DFT results

When Sr2CaS3 in P-3m1 is calculated with DFT-PBEsol, the highest zone-centre vibration of the computed cell is 288.9 cm⁻¹. We ran optPBE-vdW on ZnAs2 in P-3m1 and found that its highest zone-centre vibration of the computed cell is 183.6 cm⁻¹. When RbMgBi in P4/nmm is calculated with DFT (r2SCAN), the highest zone-centre vibration of the computed cell is 244.9 cm⁻¹. When cubic BaZrO3 in Pm-3m is calculated with vdW-DF3-opt1, the highest zone-centre vibration of the computed cell is 803.0 cm⁻¹. We ran optB88-vdW on Pt3Se4TeS in Cm and found that its highest zone-centre vibration of the computed cell is 270.8 cm⁻¹ and its energy of mixing from Pt3Se4Te2 and Pt3Se4S2 in the C2/m structure is 5.881 meV/atom. We ran PET-OMat-S (machine-learned potential) on Zr2Pd2LiAg in Amm2 and found that its highest zone-centre vibration of the computed cell is 431.5 cm⁻¹. When ordered K0.5Rb0.5GaTe2 in I422 is calculated with hybrid DFT (HSE06), the highest zone-centre vibration of the computed cell is 229.4 cm⁻¹, the energy of mixing from RbGaTe2 and KGaTe2 in the I4/mcm structure is 2.143 meV/atom and the hole mass (harmonic mean over directions) is 0.615 m_e. We ran vdW-DF3-opt1 on ZrTiS6 in Pm and found that its highest zone-centre vibration of the computed cell is 536.1 cm⁻¹. We ran DFT-PBEsol on In2SeBr4 in I4/mmm and found that its highest zone-centre vibration of the computed cell is 170.3 cm⁻¹. When MnTe in Cmc21 (+2.4% uniaxial strain along [100], other dimensions held) is calculated with MACE-MPA-0 (machine-learned potential), the highest zone-centre vibration of the computed cell is 170.8 cm⁻¹. When CaAuAgSi2 in F222 is calculated with PET-MAD-S 1.6 (machine-learned potential), the highest zone-centre vibration of the computed cell is 437.1 cm⁻¹. We ran SevenNet-l3i5 (machine-learned potential) on Hf2ZrPbO8 in I-4 and found that its highest zone-centre vibration of the computed cell is 675.7 cm⁻¹. When BiSI in P3m1 is calculated with r2SCAN+D3(BJ), the highest zone-centre vibration of the computed cell is 240.2 cm⁻¹. When TiV2C2 in C2/m is calculated with PET-OMat-S (machine-learned potential), the highest zone-centre vibration of the computed cell is 690.9 cm⁻¹. When cubic BaTiO3 in Pm-3m is calculated with hybrid DFT (HSE06), the highest zone-centre vibration of the computed cell is 771.2 cm⁻¹. When ordered Zn0.5Cd0.5Se in P3m1 (1 + 1 superlattice) is calculated with DFT-PBEsol, the highest zone-centre vibration of the computed cell is 209.1 cm⁻¹.